Q: What does r2SCAN with HSE06 band edges give for an Ir-on-Sc substitution in monoclinic ordered Sc₀.₁₂₅Al₀.₈₇₅N (Cm) (chemically ordered alloy, growth conditions giving the lowest formation energy, Δμ(Ir) = 0 eV, Δμ(Sc) = -3.33 eV with respect to elemental Ir and Sc) (remark: the host itself is unstable; the chemical potentials are unsure; not checked against measurements)?
A: The ΔE_f(q = +2) with the Fermi energy at the VBM is -0.45 eV, the ΔE_f(q = +1) with the Fermi energy at the VBM is 1.54 eV, the ΔE_f(q = 0) with the Fermi energy at the VBM is 4.26 eV, the ΔE_f(q = -1) with the Fermi energy at the VBM is 7.66 eV, the ΔE_f(q = -2) with the Fermi energy at the VBM is 11.93 eV and the midgap formation energy is 4.21 eV.

Task: estimate the HSE result for a Pt-on-B substitution in monoclinic Al₇BN₈ (Cm) (atomically ordered alloy, each species in equilibrium with its pure elemental phase) (remark: a hybrid suits this metal reservoir poorly; not checked against measurements).
Answer: ΔE_f(q = -2) with the Fermi energy at the VBM 9.71 eV and ΔE_f(q = -3) with the Fermi energy at the VBM 13.63 eV